DFT results

| Compound | Symmetry | System | Method | Remark | Work function [eV] |
|---|---|---|---|---|---|
| ordered YGa₀.₂Al₀.₈(110) | P4/mmm | 5.0 Å film | HSE06 hybrid DFT | - | 3.1 |
| TaMoTe₄ | Pmn2₁ | 2D sheet, 2 layers | DFT-LDA | doubtful | 5.1 |
| Sn₆S₂SeTe₃(010) | C2/m | 6.4 Å film | LAK | - | 4.2 |
| AgAl₅(101̄0) | P3̄m1 | 9.9 Å film | DFT (PBEsol) | - | 4.2 |
| tetragonal Sr₂CoWO₆(100) | - | 8.3 Å film | r²SCAN+rVV10 | not the ground state | 4.3 |
| Ti₂Co | - | (001) thin film, about 10 Å thick ({100} on the underlying cubic axes) | r2SCAN meta-GGA | doubtful | 3.8 |
| NbMoCr₂C₂(110) | P4mm | 8.6 Å film | TM | - | 4.6 |
| Cu₃Zn(101̄0) | P6₃/mmc | 8.8 Å film | AM05 | - | 4.3 |
| Nb4GeSe8 | C2/m | sheet, 2 layers | GAM | - | 5.3 |
| Mg₃La(0001) | P6₃/mmc | 5.2 Å film | vdW-DF-C09 | - | 2.6 |
| Ti₃Co₂Cu(101̄0) | P3̄m1 | 10.9 Å film | r2SCAN meta-GGA | doubtful | 3.6 |
| CrIr(101) | P4/mmm | 6.4 Å film | DFT (PBEsol) | doubtful | 5.2 |
| Rh₂NiAl₃(101) | P4/mmm | 11.2 Å film | HISS | - | 3.8 |
| In₂GaN₃(101̄0) | P3̄m1 | 5.5 Å film | optB86b-vdW | - | 5.3 |
| Mg₂ScPd(110) | F4̄3m | 9.4 Å film | DFT-LDA | - | 3.6 |
| Y₅Ru₄Ga(101) | P4/mmm | 13.3 Å film | HSE06 hybrid DFT | - | 3.6 |
| MoRu₃Si₂(101) | P4/mmm | 11.0 Å film | r2SCAN meta-GGA | - | 4.3 |
| Ca₂Pd₂Au₃(001) | C2/m | 19.2 Å film | r²SCAN+SOC | - | 4.4 |
| Pd₃AsSe(100) | C2/m | 15.3 Å film | OFR2 | - | 4.7 |
| FeNi₂ | - | (001) thin film, about 9 Å thick | DFT (PBEsol) | - | 4.8 |
| CoPt₂Ni₂Si₄(112̄0) | P3m1 | 7.8 Å film | HISS | - | 4.9 |
| Ba₅Ag(110) | P4/mmm | 11.7 Å film | r²SCAN+SOC | - | 2.3 |
| ZrSnS₂Te₂ | Pm | 2D sheet, 3 layers | r2SCAN meta-GGA | doubtful | 5.6 |
| V₂CuGa(010) | P2₁/m | 6.2 Å film | HSE06 hybrid DFT | - | 3.9 |
| La₄YGa₅(101) | P4/mmm | 14.4 Å film | HSE12s | - | 3.3 |
| CaPtZn3 | Cmcm | (110) surface, 5.1 Å film | r2SCAN meta-GGA | - | 3.9 |
| Y₂Cu₆Al(101̄0) | P3̄m1 | 13.9 Å film | SOGGA | - | 3.1 |
| FePt₅(101̄0) | P6̄2m | 12.4 Å film | DFT (PBEsol) | - | 5.3 |
| Fe₅O₈(110) | C2/m | 14.3 Å film | HISS | doubtful: this k-mesh is coarse for a metal | 6.5 |
| Sc₃RuPt₂(101̄0) | P3̄m1 | 7.9 Å film | r2SCAN meta-GGA | - | 3.5 |
| Hf2PtAu | - | (001) film, about 13 Å thick (on the ordered crystal's own axes) | DFT (PBEsol) | - | 3.3 |
| HfNb₆Mo₂ | - | (001) thin film, about 9 Å thick (on the ordered crystal's own axes), with Ta for the outermost Nb | PBEsol+SOC | - | 3.8 |